First-principles data

1. CoB2SnO6 (space group R-3), fluorine-for-oxygen substitution (F(O)), 1 in 18: r2SCAN net spin moment of the cell 8 μB, largest spin moment on one atom 2.490 μB
2. HfMoSi (space group P-62m): r2SCAN density of states within about 0.2 eV of the Fermi level 0.976 states/eV per atom
3. PtNiRu2 (space group P4mm): r2SCAN volume 13 Å³/atom
4. NiAl2O4 (space group I41/amd), Hg substituting for Al, 1 in 8: PBEsol density of states within about 0.4 eV of the Fermi level 0.352 states/eV per atom, spin polarisation near the Fermi level -86.44 %, net spin moment of the cell 8.994 μB, largest spin moment on one atom 1.617 μB
5. Cu2ZnSiSe4 (space group I-42m), indium-for-zinc substitution (In(Zn)), 1 in 4: r²SCAN+D3(BJ) (remark: doubtful) net spin moment of the cell 0.173 μB, largest spin moment on one atom 0.043 μB
6. Ba5SnGe2 (space group Fmmm), calcium-for-barium substitution (Ca(Ba)) (14-fold site), 1 in 20: r²SCAN+D3(BJ)-ATM density of states within about 0.4 eV of the Fermi level 0.391 states/eV per atom
7. gamma-CuTi-type TiAg, tin-for-silver substitution (Sn(Ag)), 1 in 16: HSE06 substitution energy -0.3 eV
8. Cu5In (space group P-62m), (10-10)-oriented surface, 7.9 Å film: HSE06 work function 4.4 eV
9. GdGa2 (space group P6/mmm), (10-11)-oriented surface, 10.8 Å film: HSEsol density of states within about 0.2 eV of the Fermi level 0.364 states/eV per atom, spin polarisation near the Fermi level -6.62 %, largest spin moment on one atom 7.157 μB
10. MgCuInTe3 (space group Cm), (010) surface, 4.4 Å film: HSE06 ionization potential 5.6 eV
11. ScPt2Si2 (space group P4/nmm), (100)-oriented surface, 7.7 Å film: r2SCAN theoretical band gap 0.0 eV
12. HgN2 (space group C2/m): LDA electron effective mass 0.14 m_e
13. Pt2PdSe6 (space group P-31m), free-standing 2D crystal, 2 layers: MS0 ionization potential 5.1 eV
14. MgTl2SiSe4 (space group I-42m): LAK (remark: doubtful: it includes the strain energy of another functional's geometry) formation energy -0.8 eV/atom
15. Li2EuGeS4 (space group I-42m), (100)-oriented surface, 9.7 Å film: r2SCAN largest spin moment on one atom 6.909 μB
16. ScAl2Si2 (space group P-3m1), (0001)-oriented surface, 12.3 Å film: r2SCAN mean distance to the nearest neighbour 2.515 Å, distance between the film's outermost nuclei 10.50 Å, shortest distance between two atoms 2.404 Å
17. SrAsP2 (space group Cm): MACE-MPA-0 (machine-learned potential) volume 24 Å³/atom
18. MoSi3C4 (space group Cm): HISS density of states within about 0.2 eV of the Fermi level 0.100 states/eV per atom
19. CaNbPd6 (space group P4/mmm), neutral palladium vacancy (V(Pd)) (next to 4 Nb and 8 Pd), 32-atom cell: r2SCAN (remark: doubtful) density of states within about 0.4 eV of the Fermi level 0.314 states/eV per atom
20. Sc8RuCu2 (space group C2/m): r²SCAN+SOC density of states within about 0.4 eV of the Fermi level 0.721 states/eV per atom
21. ordered PbSe0.25Te0.75 (space group C2/m), neutral tellurium vacancy (V(Te)) (site 1 of 3), 48-atom cell, from the pure elements: r²SCAN+rVV10 (remark: doubtful: it includes the strain energy of another functional's geometry) formation energy 2.6 eV
22. Ag2TeS (space group Cmc21), (110) surface, 4.1 Å film: PET-MAD-S 1.6 (machine-learned potential) surface energy 0.2 J/m2
23. Sr3AlO4H (space group I4/mcm), neutral O vacancy, 36-atom cell, from the pure elements: r²SCAN+D4 formation energy 6.7 eV
24. TaCo2 (space group Fd-3m), chromium-for-cobalt substitution (Cr(Co)), 1 in 16: r2SCAN (remark: doubtful) substitution energy 0.4 eV
25. TaMoReSe6 (space group Cm), free-standing 2D crystal, 1 layer: r²SCAN+rVV10 ionization potential 5.3 eV
26. Ti6PdSb (space group Pm-3): MS0 density of states within about 0.4 eV of the Fermi level 1.061 states/eV per atom
27. CoNi3Pt4 (space group P1): SevenNet-l3i5 (machine-learned potential) bulk modulus 226 GPa
28. LaNiO3 (space group R-3c): r2SCAN density of states within about 0.4 eV of the Fermi level 0.117 states/eV per atom, spin polarisation near the Fermi level 90.69 %, largest spin moment on one atom 1.008 μB
29. GdNiO3 (space group R-3c), titanium-for-gadolinium substitution (Ti(Gd)), 1 in 8: HSE06 (remark: doubtful) density of states within about 0.4 eV of the Fermi level 0.084 states/eV per atom
30. HgSb2 (space group P-3m1), neutral interstitial nitrogen atom (N(i)), 27-atom cell: r2SCAN density of states within about 0.4 eV of the Fermi level 0.282 states/eV per atom
31. TiMo4S8Se2, sheet: r²SCAN+SOC theoretical widest gap near the Fermi level 0.814 eV, theoretical gap between filled and empty levels 0.114 eV
32. Zr3TiSeTe7 (space group P3m1), neutral Ti-on-Te antisite (site 6 of 7), 36-atom cell, from the pure elements: r²SCAN+D3(BJ)-ATM formation energy 3.8 eV